Mo(110) with one threefold-site O atom per two top-layer Mo atoms (2×1 periodicity), surface Mo atom (bonded to O and 10 Mo, and to Cl of the adsorbate; 1.1 Å below the adsorbate-free surface's top heavy atom; one of 4 alike) beside reacted HfCl4 (split into Cl3Hf (on Mo and O) and Cl (on Mo)), at a coverage of 0.89/nm² by r2SCAN+rVV10 (remark: other products may be lower) => r(Mo-O) 2.35 Å, smallest bond length d(Mo–Mo) 2.56 Å, length of the longest molybdenum–molybdenum bond 3.27 Å, d(Mo–Cl_ads) 2.64 Å